[GGA-PBEsol] spinel Mg2GeO4, -1% biaxial strain in the (110) plane: strain-induced change in total energy = 2.316 meV atom⁻¹, average in-plane stress (σxx + σyy)/2 (tensile > 0) = -3.590 GPa
[LDA] AgTlSe (space group Pnma) (remark: doubtful: the gap is so narrow that the bands may be inverted): me* = 0.16 m₀